Calculated properties

A full inhibitor layer of (diethylamino)trimethylsilane (bound by SiMe3(NEt2) → SiC7H18N* + ½ H2) on clean Ru(0001) surface (supercell area 1.57 nm², surface density 1.9 molecules per nm²) was studied in r2SCAN+rVV10, where its ⟨d(C–Ru)⟩ for bonds to the surface equals 2.31 angstrom, its ⟨d(N–Ru)⟩ for bonds to the surface equals 2.38 angstrom, its mean Q_Bader of a molecule's largest adsorbed fragment equals -0.39 e and its change in surface dipole moment per simulation cell from the uninhibited surface (positive when its positive end faces outward) equals 1.65 e Å.